Within SevenNet-0 (machine-learned potential), the (100) surface plane of BaAg₂BSe₄ (space group #121) (13.6 Å film) is found to have a surface energy of 0.2 J/m2.

Zr substituting for Sc in ScIrGa2 (space group P21/m) (1 in 8) was studied in optPBE-vdW, where its density of states within about 0.4 eV of the Fermi level equals 0.570 states/eV per atom.

Within PET-OMat-S (machine-learned potential), Mo₃Co (space group #223) is found to have a volume of 14 Å³/atom.

Within r²SCAN+rVV10, Ba substituting for Zr in 1T-ZrTe2 (space group P-3m1) (1 in 9) is found to have a substitution energy of 1.3 eV.

The (100) surface plane of LuFeO₃ orthoferrite (5.5 Å film) was studied in PBEsol, where its density of states within about 0.2 eV of the Fermi level equals 0.534 states/eV per atom and its spin polarisation near the Fermi level equals -64.91 %.

Within r²SCAN, Rb₃K₂AgSb₂ (space group #166) is found to have a theoretical band gap of 1.2 eV.

Within PBEsol, the (100) surface of Hf2Co2In (space group P4/mbm) (3.5 Å film) is found to have a work function of 3.5 eV.

Pb₃SnS₂Se₂ (space group #2) was studied in r²SCAN, where its theoretical widest gap near the Fermi level equals 0.338 eV and its theoretical gap between filled and empty levels equals 0.338 eV.

Within r²SCAN, Ru substituting for Ta in Sr2YTaO6 (space group P21/c) (1 in 4) (remark: doubtful: two programs disagree under PBEsol) is found to have a largest spin moment on one atom of 1.810 μB.

Ga4AlAsSb4 (space group R3m) was studied in rev-vdW-DF2 (remark: doubtful: it includes the strain energy of another functional's geometry), where its energy of formation equals -0.2 eV/atom.

Within HSE06, a neutral fluorine vacancy in CaRhAsF (space group #129) (32-atom cell) is found to have a density of states within about 0.4 eV of the Fermi level of 0.342 states/eV per atom.

Within OFR2, a substitutional vanadium impurity at the cobalt site in Co₂B (space group #140) (25% V) is found to have a density of states within about 0.4 eV of the Fermi level of 0.752 states/eV per atom, a spin polarisation near the Fermi level of -2.85 %, a net spin moment of the cell of 3.435 μB and a largest spin moment on one atom of 1.164 μB.